orthorhombic ScRu₃Ga₄ (Pmma) by r2SCAN → 3d-projected local density of states at the Fermi level per eV per scandium atom 0.66, 4d-projected local density of states at the Fermi level per eV per ruthenium atom 0.50, 4s-projected local density of states at the Fermi level per eV per gallium atom 0.049, 4p-projected local density of states at the Fermi level per eV per gallium atom 0.15
orthorhombic Ra₄TeI₅ (Immm) by r2SCAN+rVV10 → 6d-projected local density of states at the Fermi level per eV per radium atom 0.73, 5s-projected local density of states at the Fermi level per eV per tellurium atom 0.008, 5p-projected local density of states at the Fermi level per eV per tellurium atom 0.027, 5p-projected local density of states at the Fermi level per eV per iodine atom 0.028
PdAgZn4 (Cmmm) by r2SCAN → 4d-projected local density of states at the Fermi level per eV per palladium atom 0.15, 4d-projected local density of states at the Fermi level per eV per silver atom 0.032, 3d-projected local density of states at the Fermi level per eV per zinc atom 0.005
monoclinic SrAgRu₂O₈ (C2/m) by r2SCAN → 4d-projected local density of states at the Fermi level per eV per silver atom 0.51, 4d-projected local density of states at the Fermi level per eV per strontium atom 0.070, 4d-projected local density of states at the Fermi level per eV per ruthenium atom 0.88, 2p-projected local density of states at the Fermi level per eV per oxygen atom 0.36
tetragonal MoMn₂PtN (P4/mmm) by r2SCAN → 4d-projected local density of states at the Fermi level per eV per molybdenum atom 1.61, 3d-projected local density of states at the Fermi level per eV per manganese atom 0.46, 5d-projected local density of states at the Fermi level per eV per platinum atom 0.54, 2p-projected local density of states at the Fermi level per eV per nitrogen atom 0.11
monoclinic Y₆Sb₅Te (C2/m) by r2SCAN+rVV10 → 4d-projected local density of states at the Fermi level per eV per yttrium atom 0.31, 5s-projected local density of states at the Fermi level per eV per antimony atom 0.001, 5p-projected local density of states at the Fermi level per eV per antimony atom 0.059, 5s-projected local density of states at the Fermi level per eV per tellurium atom 0.001, 5p-projected local density of states at the Fermi level per eV per tellurium atom 0.042
hexagonal La₃Mg₃Ir₂Au (P6̄2m) by r2SCAN → 5d-projected local density of states at the Fermi level per eV per lanthanum atom 1.03, 4f-projected local density of states at the Fermi level per eV per lanthanum atom 0.11, 5d-projected local density of states at the Fermi level per eV per iridium atom 0.31, 5d-projected local density of states at the Fermi level per eV per gold atom 0.066
monoclinic TiPd₂Au₂ (P2₁/m) by r2SCAN → 3d-projected local density of states at the Fermi level per eV per titanium atom 1.38, 4d-projected local density of states at the Fermi level per eV per palladium atom 0.26, 5d-projected local density of states at the Fermi level per eV per gold atom 0.11
tetragonal Co₃Rh₄ (I4/mmm) by r2SCAN → 3d-projected local density of states at the Fermi level per eV per cobalt atom 0.88, 4d-projected local density of states at the Fermi level per eV per rhodium atom 0.89
monoclinic Fr₄CuSb₂Cl₁₂ (C2/m) by r2SCAN+rVV10 → 3d-projected local density of states at the Fermi level per eV per copper atom 0.70, 5s-projected local density of states at the Fermi level per eV per antimony atom 0.12, 5p-projected local density of states at the Fermi level per eV per antimony atom 0.022, 3p-projected local density of states at the Fermi level per eV per chlorine atom 0.092
rhombohedral Y₂Pd₂Zn₁₅ (R3̄m) by r2SCAN → 4d-projected local density of states at the Fermi level per eV per yttrium atom 1.09, 4d-projected local density of states at the Fermi level per eV per palladium atom 0.22, 3d-projected local density of states at the Fermi level per eV per zinc atom 0.009
hexagonal Mg₁₄ZnSi (P6̄m2) by r2SCAN → 3d-projected local density of states at the Fermi level per eV per zinc atom 0.006, 3p-projected local density of states at the Fermi level per eV per silicon atom 0.67
orthorhombic LaY₂Ag₂ (Cmcm) by r2SCAN → 5d-projected local density of states at the Fermi level per eV per lanthanum atom 1.31, 4f-projected local density of states at the Fermi level per eV per lanthanum atom 0.12, 4d-projected local density of states at the Fermi level per eV per yttrium atom 0.99, 4d-projected local density of states at the Fermi level per eV per silver atom 0.067
tetragonal Sr₅In₄Bi₅ (P4nc) by r2SCAN+rVV10 → 4d-projected local density of states at the Fermi level per eV per strontium atom 0.31, 5s-projected local density of states at the Fermi level per eV per indium atom 0.082, 5p-projected local density of states at the Fermi level per eV per indium atom 0.22, 6s-projected local density of states at the Fermi level per eV per bismuth atom 0.014, 6p-projected local density of states at the Fermi level per eV per bismuth atom 1.14
Au3Al (Immm) by r2SCAN → 5d-projected local density of states at the Fermi level per eV per gold atom 0.069, 3p-projected local density of states at the Fermi level per eV per aluminum atom 0.31
orthorhombic CaLaIr (Pnma) by r2SCAN → 3d-projected local density of states at the Fermi level per eV per calcium atom 0.16, 5d-projected local density of states at the Fermi level per eV per lanthanum atom 0.47, 4f-projected local density of states at the Fermi level per eV per lanthanum atom 0.026, 5d-projected local density of states at the Fermi level per eV per iridium atom 0.15
orthorhombic La₃In₅ (Cmcm) by r2SCAN → 5d-projected local density of states at the Fermi level per eV per lanthanum atom 0.90, 4f-projected local density of states at the Fermi level per eV per lanthanum atom 0.081, 5s-projected local density of states at the Fermi level per eV per indium atom 0.030, 5p-projected local density of states at the Fermi level per eV per indium atom 0.35
HfZrCu2Ga2 (P-6m2) by r2SCAN → 5d-projected local density of states at the Fermi level per eV per hafnium atom 0.39, 4d-projected local density of states at the Fermi level per eV per zirconium atom 0.51, 3d-projected local density of states at the Fermi level per eV per copper atom 0.081, 4s-projected local density of states at the Fermi level per eV per gallium atom 0.003, 4p-projected local density of states at the Fermi level per eV per gallium atom 0.11
YSc3Au4 (R-3m) by r2SCAN → 4d-projected local density of states at the Fermi level per eV per yttrium atom 0.79, 3d-projected local density of states at the Fermi level per eV per scandium atom 0.70, 5d-projected local density of states at the Fermi level per eV per gold atom 0.083
cubic ScTiNiCu (F4̄3m) by r2SCAN → 3d-projected local density of states at the Fermi level per eV per scandium atom 0.61, 3d-projected local density of states at the Fermi level per eV per titanium atom 1.76, 3d-projected local density of states at the Fermi level per eV per nickel atom 0.49, 3d-projected local density of states at the Fermi level per eV per copper atom 0.14
monoclinic YAu₉Zn₃ (C2/m) by r2SCAN → 4d-projected local density of states at the Fermi level per eV per yttrium atom 0.77, 5d-projected local density of states at the Fermi level per eV per gold atom 0.075, 3d-projected local density of states at the Fermi level per eV per zinc atom 0.007
tetragonal ZrRh₅Al₄ (P4/mmm) by r2SCAN → 4d-projected local density of states at the Fermi level per eV per zirconium atom 1.03, 4d-projected local density of states at the Fermi level per eV per rhodium atom 0.23, 3p-projected local density of states at the Fermi level per eV per aluminum atom 0.094
hexagonal YMgAl (P6̄2m) by r2SCAN → 4d-projected local density of states at the Fermi level per eV per yttrium atom 0.30, 3p-projected local density of states at the Fermi level per eV per aluminum atom 0.11
tetragonal SrPd₄Bi₂ (P4₂/mnm) by r2SCAN → 4d-projected local density of states at the Fermi level per eV per strontium atom 0.29, 4d-projected local density of states at the Fermi level per eV per palladium atom 0.32, 6s-projected local density of states at the Fermi level per eV per bismuth atom 0.017, 6p-projected local density of states at the Fermi level per eV per bismuth atom 0.54
rhombohedral Zr₅P₂S₄ (R3̄m) by r2SCAN+rVV10 → 4d-projected local density of states at the Fermi level per eV per zirconium atom 0.54, 3p-projected local density of states at the Fermi level per eV per phosphorus atom 0.042, 3p-projected local density of states at the Fermi level per eV per sulfur atom 0.056
tetragonal CaHf₄Ir₅ (P4/mmm) by r2SCAN → 3d-projected local density of states at the Fermi level per eV per calcium atom 0.20, 5d-projected local density of states at the Fermi level per eV per hafnium atom 0.45, 5d-projected local density of states at the Fermi level per eV per iridium atom 0.57
Sc2CuSb4 (P-4m2) by r2SCAN → 3d-projected local density of states at the Fermi level per eV per scandium atom 0.42, 3d-projected local density of states at the Fermi level per eV per copper atom 0.11, 5s-projected local density of states at the Fermi level per eV per antimony atom 0.032, 5p-projected local density of states at the Fermi level per eV per antimony atom 0.35
monoclinic Cs₃Bi₂ (C2/c) by r2SCAN+rVV10 → 6s-projected local density of states at the Fermi level per eV per bismuth atom 0.002, 6p-projected local density of states at the Fermi level per eV per bismuth atom 1.27
Mg2RhPt3Si4 (P-4m2) by r2SCAN → 4d-projected local density of states at the Fermi level per eV per rhodium atom 0.36, 5d-projected local density of states at the Fermi level per eV per platinum atom 0.20, 3p-projected local density of states at the Fermi level per eV per silicon atom 0.37
orthorhombic Sc₃Zr₂Cu₃ (Immm) by r2SCAN → 3d-projected local density of states at the Fermi level per eV per scandium atom 0.87, 4d-projected local density of states at the Fermi level per eV per zirconium atom 1.00, 3d-projected local density of states at the Fermi level per eV per copper atom 0.14
orthorhombic ordered Ba₀.₆₂₅Sr₀.₂₅Ca₀.₁₂₅ (Pmc2₁) by r2SCAN → 5d-projected local density of states at the Fermi level per eV per barium atom 1.00, 4d-projected local density of states at the Fermi level per eV per strontium atom 0.76, 3d-projected local density of states at the Fermi level per eV per calcium atom 0.36
WMn5 (F-43m) by r2SCAN → 5d-projected local density of states at the Fermi level per eV per tungsten atom 0.54, 3d-projected local density of states at the Fermi level per eV per manganese atom 0.62